DFT results

## La4SnCSb in Cmcm
r2SCAN meta-GGA results
total magnetic moment per atom: 0.06 μB per atom

## TmHg3 in P63/mmc
r2SCAN meta-GGA results
mean Bader charge on thulium atoms: 1.67 e
mean Bader charge on mercury atoms: -0.56 e

## Sc5AgIn4 in P4/mmm, tetragonal
r2SCAN meta-GGA results
intraband plasma frequency: 3.23 eV
rms band velocity at the Fermi level: 3.76 ×10⁵ m/s
bulk resistivity × electron mean free path: 20.1 ×10⁻¹⁶ Ω m²
smallest principal plasma frequency: 2.79 eV
largest principal plasma frequency: 3.43 eV
electrical resistivity times electron mean free path (ρ·λ) for transport along the best axis: 19.0 ×10⁻¹⁶ Ω m²

## Ba2ErCl7 in P2_1/c, monoclinic
r²SCAN+rVV10 results
effective mass of electrons: 6.50 m₀